Cu (Fm-3m), cleavage through a sheet of Ca on Cu sites in the (100) plane, 3.92 Ca per nm² or 1 per 4 primitive cells of the plane, neutral cell, cut between atomic planes 1.79 Å apart, with Ca on the relaxed surface after cleaving by r2SCAN -> vacuum work function (of the face with Ca) 2.37 eV
Al(111) with 1/4 ML of substitutional W in the topmost layer by RPBE (remark: the added element's arrangement is assumed) -> vacuum work function 4.03 eV